Computed values

the reaction TaF5* → TaF4* + F* on Si-terminated TaSi2(10-12) / rev-vdW-DF2 (remark: the barrier may be too low, as DFT didn't follow the whole path) / length of the breaking Ta-F bond in the transition state: 2.72 angstrom / imaginary frequency of the transition state (magnitude, rigid slab): 66 cm-1 / q<sub>ads</sub>(TS), net Bader charge: -1.17 e / ΔZPE‡ (forward): 0.00 eV
*Ta(NH<sub>2</sub>)F<sub>4</sub> + *H → *Ta(NH<sub>2</sub>)F<sub>3</sub> + *HF step over N-terminated ε-phase TaN(10-11) / rev-vdW-DF2 (remark: a reactant or product has no intact minimum) / length of the breaking Ta-F bond in the transition state: 3.04 angstrom / transition-state F–H distance for the bond being formed: 1.01 angstrom / imaginary frequency of the transition state (magnitude, rigid slab): 47 cm-1 / q<sub>ads</sub>(TS), net Bader charge: -0.32 e / ΔZPE‡ (forward): 0.02 eV
Al(CH<sub>3</sub>)<sub>3</sub>* + TaF<sub>5</sub>* -> Al(CH<sub>3</sub>)<sub>3</sub>F* + TaF<sub>4</sub>* on Al-terminated Al<sub>3</sub>Ta (110) / rev-vdW-DF2 (remark: further bonds break past the saddle) / length of the breaking Ta-F bond in the transition state: 2.24 angstrom / transition-state Al–F distance for the bond being formed: 4.24 angstrom / imaginary frequency of the transition state (magnitude, rigid slab): 143 cm-1 / ΔZPE‡ (forward): -0.08 eV